Calculated properties

A Ga atom (bonded to 4 O; 2.41 Å from the defect) at interstitial H (charge +1; as a hydroxyl; nearest metals Ga at 2.3 Å, Ga at 2.4 Å, Ga at 2.7 Å, Ga at 2.8 Å and In at 2.9 Å) in amorphous ternary oxide containing indium and gallium in a mole ratio of 1 to 1 was studied in r2SCAN (remark: not checked against measurements; a learned potential made the glass; without the cell's charged background, about 0.2 eV higher per unit of positive charge; with the core hole its sign may differ), where its initial-state Ga 1s binding energy relative to the average for gallium in the defect-free film equals 0.20 eV and its Ga 1s binding energy shift without final-state effects, relative to the same atom in the absence of the defect equals 0.62 eV.

Within r2SCAN, a Ga atom (bonded to 4 O; 3.50 Å from the defect) at interstitial H (charge -1; as H on metal; nearest metals Ga at 1.7 Å, Ga at 1.8 Å, Ga at 2.7 Å, Ga at 3.2 Å and Ga at 3.2 Å) in amorphous ternary oxide containing indium and gallium in a mole ratio of 1 to 5 (remark: not checked against measurements; a learned potential made the glass; usually not the lowest form at this charge; without the cell's charged background, about 0.2 eV higher per unit of positive charge; with the core hole its sign may differ) is found to have an initial-state Ga 1s binding energy relative to the average for gallium in the defect-free film of 0.23 eV and a Ga 1s binding energy shift without final-state effects, relative to the same atom in the absence of the defect of 0.04 eV.

A Ga atom (bonded to 4 O; 3.38 Å from the defect) at an O vacancy (charge +2; the missing O was bonded to 3 Ga; nearest metals Ga at 1.7 Å, Ga at 2.4 Å, Ga at 2.7 Å, Ga at 2.9 Å and Ga at 3.2 Å) in amorphous Ga-Zn oxide (Ga:Zn = 5:1) was studied in r2SCAN (remark: not checked against measurements; a learned potential made the glass; without the cell's charged background, about 0.2 eV higher per unit of positive charge; with the core hole its sign may differ), where its initial-state Ga 1s binding energy relative to the average for gallium in the defect-free film equals 0.14 eV and its Ga 1s binding energy shift without final-state effects, relative to the same atom in the absence of the defect equals 0.11 eV.

Within r2SCAN, a Ga atom (bonded to 4 O; 3.95 Å from the defect) at an O vacancy (charge +2; the missing O was bonded to 1 Ga and 2 Zn; nearest metals Zn at 2.2 Å, Ga at 2.7 Å, Zn at 2.8 Å, Zn at 3.0 Å and Ga at 3.5 Å) in a-InGaZnO₄ obtained at a quenching rate of 3 K ps⁻¹ (remark: not checked against measurements; a learned potential made the glass; includes a lasting rearrangement of the glass; without the cell's charged background, about 0.2 eV higher per unit of positive charge; with the core hole its sign may differ) is found to have an initial-state Ga 1s binding energy relative to the average for gallium in the defect-free film of -0.30 eV and a Ga 1s binding energy shift without final-state effects, relative to the same atom in the absence of the defect of 0.02 eV.

A Ga atom (bonded to 5 O; 3.93 Å from the defect) at an O vacancy (charge +2; the missing O was bonded to 2 In, 1 Ga and 1 Zn; nearest metals Ga at 2.1 Å, In at 2.3 Å, Zn at 2.6 Å, In at 3.1 Å and Zn at 3.3 Å) in amorphous In-Ga-Zn oxide (In:Ga:Zn = 1:2:1) was studied in r2SCAN (remark: not checked against measurements; a learned potential made the glass; without the cell's charged background, about 0.2 eV higher per unit of positive charge; with the core hole its sign may differ), where its initial-state Ga 1s binding energy relative to the average for gallium in the defect-free film equals -0.32 eV and its Ga 1s binding energy shift without final-state effects, relative to the same atom in the absence of the defect equals -0.20 eV.

Within r2SCAN, a Ga atom (bonded to 4 O; 3.56 Å from the defect) at an O vacancy (charge +2; the missing O was bonded to 1 In and 2 Ga; nearest metals In at 2.3 Å, Ga at 2.3 Å, Ga at 2.4 Å, In at 2.9 Å and In at 3.4 Å) in amorphous phase of In-Ga-Zn-O with 3:2:1 cation stoichiometry (remark: not checked against measurements; a learned potential made the glass; includes a lasting rearrangement of the glass; without the cell's charged background, about 0.2 eV higher per unit of positive charge; with the core hole its sign may differ) is found to have an initial-state Ga 1s binding energy relative to the average for gallium in the defect-free film of 0.07 eV and a Ga 1s binding energy shift without final-state effects, relative to the same atom in the absence of the defect of 0.17 eV.

Within r2SCAN, a Ga atom (bonded to 5 O; to 4 O without the defect; 2.85 Å from the defect) at interstitial H (charge -1; as H on metal; nearest metals Zn at 1.7 Å, Ga at 1.7 Å, Ga at 2.8 Å, Ga at 3.0 Å and Ga at 3.4 Å) in amorphous ternary oxide containing gallium and zinc in a mole ratio of 2 to 1 (remark: not checked against measurements; a learned potential made the glass; usually not the lowest form at this charge; without the cell's charged background, about 0.2 eV higher per unit of positive charge; with the core hole its sign may differ) is found to have an initial-state Ga 1s binding energy relative to the average for gallium in the defect-free film of 0.55 eV and a Ga 1s binding energy shift without final-state effects, relative to the same atom in the absence of the defect of 0.24 eV.

A Ga atom (bonded to 4 O; 3.12 Å from the defect) at an O vacancy holding one H (charge -1; as H on metal; the missing O was bonded to 2 In and 1 Ga; nearest metals Ga at 1.6 Å, In at 1.9 Å, In at 2.4 Å, In at 3.1 Å and Ga at 3.1 Å) in amorphous ternary oxide containing indium and gallium in a mole ratio of 2 to 1 was studied in r2SCAN (remark: not checked against measurements; a learned potential made the glass; metals trap two of the electrons, and in HSE06 such forms are almost never as stable as charge +1; without the cell's charged background, about 0.2 eV higher per unit of positive charge; with the core hole its sign may differ), where its initial-state Ga 1s binding energy relative to the average for gallium in the defect-free film equals 0.34 eV and its Ga 1s binding energy shift without final-state effects, relative to the same atom in the absence of the defect equals -0.05 eV.

A Ga atom (bonded to 5 O; 2.67 Å from the defect) at interstitial H (charge -1; as a hydroxyl; nearest metals Zn at 2.6 Å, Ga at 2.7 Å, In at 2.7 Å, In at 2.7 Å and Zn at 3.1 Å) in amorphous In-Ga-Zn oxide (In:Ga:Zn = 2:1:1) was studied in r2SCAN (remark: not checked against measurements; a learned potential made the glass; it may ionize in a larger cell; metals trap two of the electrons, and in HSE06 such forms are almost never as stable as charge +1; without the cell's charged background, about 0.2 eV higher per unit of positive charge; with the core hole its sign may differ), where its initial-state Ga 1s binding energy relative to the average for gallium in the defect-free film equals 0.26 eV and its Ga 1s binding energy shift without final-state effects, relative to the same atom in the absence of the defect equals 0.16 eV.

A Ga atom (neighbours O at 1.83, 1.94 and 1.95 Å; H at 1.55 Å; nearest metal Ga at 3.09 Å; 1.55 Å from the defect) at interstitial H (charge -1; as H on metal; nearest metals Ga at 1.6 Å, Ga at 1.9 Å, Zn at 3.1 Å, In at 3.1 Å and Ga at 3.4 Å) in amorphous phase of In-Ga-Zn-O with 2:1:2 cation stoichiometry was studied in r2SCAN (remark: not checked against measurements; a learned potential made the glass; usually not the lowest form at this charge; includes a lasting rearrangement of the glass; without the cell's charged background, about 0.2 eV higher per unit of positive charge; with the core hole its sign may differ), where its initial-state Ga 1s binding energy relative to the average for gallium in the defect-free film equals 0.26 eV and its Ga 1s binding energy shift without final-state effects, relative to the same atom in the absence of the defect equals 0.16 eV.

A Ga atom (bonded to 5 O; 3.96 Å from the defect) at an O vacancy with one H 2.8 Å away (charge -1; as H on metal; the missing O was bonded to 3 In; the metals nearest to the vacant site are In at 1.9 Å, In at 2.0 Å, In at 2.5 Å, In at 3.1 Å and In at 3.2 Å) in amorphous phase of In-Ga-Zn-O with 4:2:3 cation stoichiometry was studied in r2SCAN (remark: not checked against measurements; a learned potential made the glass; metals trap two of the electrons, and in HSE06 such forms are almost never as stable as charge +1; without the cell's charged background, about 0.2 eV higher per unit of positive charge; with the core hole its sign may differ), where its initial-state Ga 1s binding energy relative to the average for gallium in the defect-free film equals -0.03 eV and its Ga 1s binding energy shift without final-state effects, relative to the same atom in the absence of the defect equals -0.11 eV.

Within r2SCAN, a Ga atom (bonded to 4 O; 3.87 Å from the defect) at interstitial H (charge -1; as a hydroxyl; nearest metals Zn at 2.5 Å, Zn at 2.5 Å, Zn at 3.3 Å, Zn at 3.4 Å and Zn at 3.6 Å) in amorphous ternary oxide containing gallium and zinc in a mole ratio of 1 to 5 (remark: not checked against measurements; a learned potential made the glass; it may ionize in a larger cell; metals trap two of the electrons, and in HSE06 such forms are almost never as stable as charge +1; without the cell's charged background, about 0.2 eV higher per unit of positive charge; with the core hole its sign may differ) is found to have an initial-state Ga 1s binding energy relative to the average for gallium in the defect-free film of 0.07 eV and a Ga 1s binding energy shift without final-state effects, relative to the same atom in the absence of the defect of -0.07 eV.

Within r2SCAN, a Ga atom (bonded to 5 O; 3.32 Å from the defect) at an O vacancy holding one H (charge -1; as H on metal; the missing O was bonded to 1 In and 2 Ga; nearest metals In at 1.7 Å, Ga at 1.9 Å, Ga at 1.9 Å, Ga at 3.2 Å and Ga at 3.6 Å) in amorphous phase of In-Ga-Zn-O with 1:4:1 cation stoichiometry (remark: not checked against measurements; a learned potential made the glass; metals trap two of the electrons, and in HSE06 such forms are almost never as stable as charge +1; without the cell's charged background, about 0.2 eV higher per unit of positive charge; with the core hole its sign may differ) is found to have an initial-state Ga 1s binding energy relative to the average for gallium in the defect-free film of 0.48 eV and a Ga 1s binding energy shift without final-state effects, relative to the same atom in the absence of the defect of -0.13 eV.

A Ga atom (bonded to 4 O; to 5 O without the defect; 2.18 Å from the defect) at an O vacancy with one H 2.1 Å away (charge +1; as H on metal; the missing O was bonded to 3 Ga; the metals nearest to the vacant site are Ga at 1.9 Å, Ga at 2.2 Å, Ga at 2.4 Å, Zn at 2.6 Å and Zn at 2.7 Å) in amorphous ternary oxide containing gallium and zinc in a mole ratio of 1 to 2 was studied in r2SCAN (remark: not checked against measurements; a learned potential made the glass; without the cell's charged background, about 0.2 eV higher per unit of positive charge; with the core hole its sign may differ), where its initial-state Ga 1s binding energy relative to the average for gallium in the defect-free film equals 0.08 eV and its Ga 1s binding energy shift without final-state effects, relative to the same atom in the absence of the defect equals 0.12 eV.

Within r2SCAN, a Ga atom (bonded to 5 O; to 4 O without the defect; 3.36 Å from the defect) at an O vacancy with one H 3.6 Å away (charge -1; as H on metal; the missing O was bonded to 1 In and 2 Ga; the metals nearest to the vacant site are In at 1.5 Å, Ga at 1.7 Å, In at 2.5 Å, Ga at 3.0 Å and Ga at 3.3 Å) in amorphous In-Ga oxide (In:Ga = 1:2) (remark: not checked against measurements; a learned potential made the glass; metals trap two of the electrons, and in HSE06 such forms are almost never as stable as charge +1; without the cell's charged background, about 0.2 eV higher per unit of positive charge; with the core hole its sign may differ) is found to have an initial-state Ga 1s binding energy relative to the average for gallium in the defect-free film of -0.16 eV and a Ga 1s binding energy shift without final-state effects, relative to the same atom in the absence of the defect of -0.30 eV.

Within r2SCAN, a Ga atom (bonded to 4 O; 3.20 Å from the defect) at an O vacancy (charge +2; the missing O was bonded to 2 Ga and 1 Zn; nearest metals Zn at 1.8 Å, Ga at 2.0 Å, Ga at 2.4 Å, Ga at 3.0 Å and Zn at 3.2 Å) in amorphous ternary oxide containing gallium and zinc in a mole ratio of 1 to 1 (remark: not checked against measurements; a learned potential made the glass; without the cell's charged background, about 0.2 eV higher per unit of positive charge; with the core hole its sign may differ) is found to have an initial-state Ga 1s binding energy relative to the average for gallium in the defect-free film of 0.56 eV and a Ga 1s binding energy shift without final-state effects, relative to the same atom in the absence of the defect of 0.27 eV.

Within r2SCAN, a Ga atom (bonded to 5 O; 3.52 Å from the defect) at interstitial H (charge -1; as H on metal; nearest metals Ga at 1.6 Å, Ga at 2.3 Å, Ga at 3.0 Å, Ga at 3.1 Å and Ga at 3.2 Å) in amorphous Ga₂O₃ (remark: not checked against measurements; a learned potential made the glass; usually not the lowest form at this charge; without the cell's charged background, about 0.2 eV higher per unit of positive charge; with the core hole its sign may differ) is found to have an initial-state Ga 1s binding energy relative to the average for gallium in the defect-free film of 0.08 eV and a Ga 1s binding energy shift without final-state effects, relative to the same atom in the absence of the defect of 0.00 eV.

A Ga atom (bonded to 5 O; 3.30 Å from the defect) at interstitial H (charge -1; as a hydroxyl; nearest metals Zn at 2.3 Å, Zn at 2.5 Å, Zn at 2.5 Å, Zn at 2.6 Å and Zn at 2.9 Å) in amorphous phase of In-Ga-Zn-O with 1:1:4 cation stoichiometry was studied in r2SCAN (remark: not checked against measurements; a learned potential made the glass; metals trap two of the electrons, and in HSE06 such forms are almost never as stable as charge +1; includes a lasting rearrangement of the glass; without the cell's charged background, about 0.2 eV higher per unit of positive charge; with the core hole its sign may differ), where its initial-state Ga 1s binding energy relative to the average for gallium in the defect-free film equals 0.28 eV and its Ga 1s binding energy shift without final-state effects, relative to the same atom in the absence of the defect equals 0.02 eV.

Within r2SCAN, a Ga atom (with a share of the trapped electrons; neighbours O at 1.82, 1.88 and 1.94 Å; nearest metal Zn at 2.45 Å; 1.28 Å from the defect) at an O vacancy (charge 0; the missing O was bonded to 1 In, 1 Ga and 2 Zn; nearest metals Ga at 1.3 Å, Zn at 1.8 Å, Zn at 1.9 Å, In at 2.4 Å and In at 3.3 Å) in amorphous phase of In-Ga-Zn-O with 2:3:1 cation stoichiometry (remark: not checked against measurements; a learned potential made the glass; with the core hole its sign may differ) is found to have an initial-state Ga 1s binding energy relative to the average for gallium in the defect-free film of 0.19 eV and a Ga 1s binding energy shift without final-state effects, relative to the same atom in the absence of the defect of -0.04 eV.

A Ga atom (bonded to 5 O; 3.46 Å from the defect) at interstitial H (charge -1; as H on metal; nearest metals Zn at 1.6 Å, In at 2.0 Å, In at 2.7 Å, Ga at 3.1 Å and In at 3.4 Å) in amorphous phase of In-Ga-Zn-O with 3:1:1 cation stoichiometry was studied in r2SCAN (remark: not checked against measurements; a learned potential made the glass; usually not the lowest form at this charge; without the cell's charged background, about 0.2 eV higher per unit of positive charge; with the core hole its sign may differ), where its initial-state Ga 1s binding energy relative to the average for gallium in the defect-free film equals 0.00 eV and its Ga 1s binding energy shift without final-state effects, relative to the same atom in the absence of the defect equals 0.02 eV.

A Ga atom (bonded to 4 O; 3.89 Å from the defect) (the higher in shift of 2 such) at an O vacancy holding one H (charge +1; as H on metal; the missing O was bonded to 1 In and 2 Zn; nearest metals Zn at 1.9 Å, Zn at 1.9 Å, In at 2.8 Å, Ga at 3.2 Å and Ga at 3.4 Å) in amorphous phase of In-Ga-Zn-O with 1:1:2 cation stoichiometry was studied in r2SCAN (remark: not checked against measurements; a learned potential made the glass; without the cell's charged background, about 0.2 eV higher per unit of positive charge; with the core hole its sign may differ), where its initial-state Ga 1s binding energy relative to the average for gallium in the defect-free film equals -0.14 eV and its Ga 1s binding energy shift without final-state effects, relative to the same atom in the absence of the defect equals -0.12 eV.

A Ga atom (bonded to 5 O; to 6 O without the defect; 2.10 Å from the defect) at an O vacancy (charge 0; the missing O was bonded to 3 In and 1 Ga; nearest metals In at 1.8 Å, In at 2.0 Å, Ga at 2.1 Å, In at 2.7 Å and Ga at 3.7 Å) in amorphous ternary oxide containing indium and gallium in a mole ratio of 3 to 1 was studied in r2SCAN (remark: not checked against measurements; a learned potential made the glass; it may ionize in a larger cell; with the core hole its sign may differ), where its initial-state Ga 1s binding energy relative to the average for gallium in the defect-free film equals 0.21 eV and its Ga 1s binding energy shift without final-state effects, relative to the same atom in the absence of the defect equals 0.29 eV.